First-principles data

## Na4AuCoO5 (Cmcm, orthorhombic), v_{O}[0] (3-fold site), 44-site supercell
optB88-vdW results
total spin moment ms of the cell: 12 Bohr magnetons
largest single-site spin moment (m_max): 2.767 Bohr magnetons

## KCuH2 (C2/m, monoclinic), (110) facet, 12.5 Å thick
HISS results
remark: doubtful: it includes the strain energy of another functional's geometry
γ_surf: 0.37 J m-2

## Zr2MoGe6 (C222), (001) surface, 13.7 Å film
r2SCAN results
remark: doubtful
density of electronic states g(E) within roughly 0.2 eV on either side of the Fermi level: 0.441 states/eV per atom

## BaVRuO6 (P312), (11-20) surface, 10.2 Å film
HSE06 results
remark: not the ground state
net magnetization: 0.11 Bohr magnetons per atom

## NaAgC2 (P4/mmm, tetragonal), Ag_{Na}[0], 32-atom supercell, referenced to the pure elements
PBEsol results
defect formation enthalpy ΔHf: 2.39 eV

## Ta2NbVN4 (P-6m2, hexagonal), (11-20) facet, 7.2 Å thick
r2SCAN+rVV10 results
remark: doubtful
largest single-site spin moment (m_max): 1.206 Bohr magnetons

## Fe5NiAl6 (Cmmm)
PBEsol+DMFT results
max. long-lived d moment (PM state): 0.572 Bohr magnetons
largest instantaneous d-electron local moment: 1.705 Bohr magnetons
QP mass enhancement: 1.665

## In3GaP2Sb2 (R3m, rhombohedral), v_{In}[0] (next to 4 P), 32-site supercell
r2SCAN results
avg. 1NN radial relaxation around the defect (+ outward, − inward): -0.107 angstrom
max. displacement of host atoms: 0.247 angstrom

## Ba2Fe2OS2F2 (I4/mmm, tetragonal)
r2SCAN results
density of electronic states g(E) within roughly 0.4 eV on either side of the Fermi level: 0.257 states/eV per atom
spin polarization P close to the Fermi level: -90.52 %
largest single-site spin moment (m_max): 3.463 Bohr magnetons

## W6Ni7 (R-3m, rhombohedral), (10-11) facet, 12.1 Å thick
PBEsol results
work function Φ: 4.67 eV

## V11Co (Immm, orthorhombic), (001) facet, 6.1 Å thick
r2SCAN results
work function Φ: 4.84 eV

## Zn4SSe3 (P-4m2, tetragonal), Cu_{Zn} (next to 4 Se), 1 of 16 replaced
r2SCAN+rVV10 results
energy of substitution: 1.70 eV

## Cs2LiCrBr6 (P-3m1), (10-10) surface, 19.3 Å film
r2SCAN results
mean NN distance: 2.780 angstrom
z_max − z_min of the slab's atomic positions: 17.23 angstrom
minimum distance between any two atoms: 2.513 angstrom

## Ca6IrAg5 (Cmmm, orthorhombic)
MACE-MPA-0 (machine-learned potential) results
lowest q = 0 optical phonon frequency ν_opt (minus sign if imaginary): 32.05 1/cm

## Pb3SeTe2 (C2/c, monoclinic), (010) facet, 13.4 Å thick
r2SCAN results
mean NN distance: 2.981 angstrom
z_max − z_min of the slab's atomic positions: 11.86 angstrom
minimum distance between any two atoms: 2.879 angstrom

## CuZn3Ga (Cmcm, orthorhombic), (100) facet, 4.3 Å thick
LDA results
γ_surf: 1.03 J m-2